First-principles data

- yttrium palladium antimonide Y₂Pd₆Sb₃ [No. 189]: MACE-MPA-0 (machine-learned potential) shear modulus (Hill average) 17.60 GPa, Young's modulus (Hill average) 49.05 GPa, elastic constant C11 94.07 GPa, elastic constant C12 74.09 GPa, elastic constant C13 58.64 GPa, elastic constant C33 118.2 GPa
- Y2AlCo2Ir [C2/m]: MACE-MPA-0 (machine-learned potential) shear modulus (Hill average) 42.43 GPa, Young's modulus (Hill average) 113.8 GPa, highest zone-centre vibration of the computed cell 311.5 cm⁻¹, energy of mixing from Y2AlCo3 and Y2AlIr3 in the R-3m structure -39.37 meV/atom, Poisson's ratio (Hill average) 0.341, longitudinal speed of sound in a polycrystal 4.565 km/s
- La₂GeS₅ [No. 55]: PBEsol shear modulus (Hill average) 38.57 GPa, Young's modulus (Hill average) 100.4 GPa, Poisson's ratio (Hill average) 0.302, longitudinal speed of sound in a polycrystal 5.169 km/s, transverse speed of sound in a polycrystal 2.755 km/s, elastic Debye temperature 332.9 K
- YSeS [No. 1]: SevenNet-0+D3(BJ) (machine-learned potential) shear modulus (Hill average) 18.53 GPa, Young's modulus (Hill average) 50.63 GPa, energy of mixing from YS2 and YSe2 in the C2/m structure 14.47 meV/atom, Poisson's ratio (Hill average) 0.366, longitudinal speed of sound in a polycrystal 4.389 km/s, transverse speed of sound in a polycrystal 2.019 km/s